GGA-PBEsol run on Ga2NP (P3m1), neutral Ga-on-P antisite (site 3 of 3), 36-atom cell finished: theoretical gap between filled and empty levels = 0.000 eV
r²SCAN run on Y3C2I (P-3m1), neutral I vacancy, 24-atom cell finished: theoretical gap between filled and empty levels = 0.000 eV
PBE+D3(BJ) run on GaIn3P3Sb (No. 6), neutral In self-interstitial (In_i), supercell size: 32 atoms finished: theoretical gap between filled and empty levels = 0.000 eV
GGA-PBE run on HgTe2Zn (No. 115), neutral Zn-site vacancy (V_Zn), supercell size: 32 atoms finished: theoretical gap between filled and empty levels = 0.000 eV
PBE+D3(BJ) run on 1T-stannic selenide, Ga replacing Sn (Ga_Sn), sublattice concentration 1/9 (remark: doubtful: the moment doesn't fit the electron count, so bands are partly filled on this k-mesh) finished: theoretical gap between filled and empty levels = 0.000 eV
HSE06 run on CGe2Si2Sn (No. 156) finished: theoretical gap between filled and empty levels = 0.094 eV
GGA-PBE run on Mg3SSeTe (No. 156), Al replacing Mg (Al_Mg) (next to 1 S and 3 Se), sublattice concentration 1/12 finished: theoretical gap between filled and empty levels = 0.000 eV
LDA run on As2Ga3InSb2 (No. 156), Al replacing Ga (Al_Ga) (site 3 of 3), +1.6% (0001) epitaxial strain, dopant fraction 1/12 finished: theoretical gap between filled and empty levels = 0.024 eV
HSE06 run on AlGa3In2Sb6 (No. 156), neutral In-site vacancy (V_In) (site 1 of 2), supercell size: 36 atoms finished: theoretical gap between filled and empty levels = 0.000 eV
revTPSS run on Sn2GeSeTe2 (P3m1), In substituting for Sn (next to 6 Te), 25% In finished: theoretical gap between filled and empty levels = 0.000 eV
PBE+D3(BJ) run on In3GaTe4 (P3m1), Cd substituting for In (site 2 of 3), 16.7% Cd finished: theoretical gap between filled and empty levels = 0.000 eV
WC run on In2Ga3As3Sb2 (Cm), neutral Ga-on-Sb antisite (next to 3 Ga and 1 In), 30-atom cell finished: theoretical gap between filled and empty levels = 0.000 eV
PBEsol+U run on CdO2Zn (No. 156), -2.4% biaxial strain in the (0001) plane, indexed on the ordered cell finished: theoretical gap between filled and empty levels = 0.000 eV
mBJ run on TiSi4C5 (R3m), N substituting for C (site 4 of 5), 6.67% N finished: theoretical gap between filled and empty levels = 0.000 eV
GGA-PBEsol run on trigermanium tetranitride (No. 220), neutral N-site vacancy (V_N), supercell size: 28 atoms finished: theoretical gap between filled and empty levels = 0.000 eV
PBE+D3(BJ) run on AsGa3Sb2 (No. 8), In replacing Ga (In_Ga) (next to 2 As and 2 Sb), sublattice concentration 1/15 finished: theoretical gap between filled and empty levels = 0.000 eV
LDA run on AsB2Sb (No. 160), neutral B-site vacancy (V_B) (next to 1 As and 3 Sb), supercell size: 32 atoms finished: theoretical gap between filled and empty levels = 0.000 eV
r²SCAN run on CdO3Zn2 (No. 44), Cu replacing Zn (Cu_Zn), sublattice concentration 1/10 finished: theoretical gap between filled and empty levels = 0.089 eV
PBE+D3(BJ) run on Se4SnZr (No. 164) finished: theoretical gap between filled and empty levels = 0.138 eV
PBEsol0 run on Al3BGaIn4N12Sc3 (No. 143), neutral In-site vacancy (V_In) (site 3 of 4), supercell size: 24 atoms finished: theoretical gap between filled and empty levels = 1.846 eV, net spin moment of the cell = 3 μB, largest spin moment on one atom = 0.652 μB
LDA run on MnGeO3 (R3c), neutral O interstitial, 40-atom cell finished: theoretical gap between filled and empty levels = 0.000 eV
optB88-vdW run on C2NbTa2V (No. 156), Ti replacing vanadium (Ti_V) (site 1 of 2), 25% Ti-doped finished: theoretical gap between filled and empty levels = 0.000 eV
PBEsol+D3 run on HgLiP (No. 160), biaxially strained by +3% in the (111) plane finished: theoretical gap between filled and empty levels = 0.000 eV
GGA-PBE run on AgAsBa (No. 194), S replacing As (S_As), sublattice concentration 1/8 finished: theoretical gap between filled and empty levels = 0.000 eV